DFT (r2SCAN) run on P21/c HfO2 co-doped with 12.5% Al and 6.25% Ti on the cation sublattice, charge-compensated by vacancies on 3.12% of O sites, zero external stress, random alloy modelled by one Hf26Al4Ti2O62 SQS (remark: not checked against measurements) finished: mean optical dielectric constant = 4.46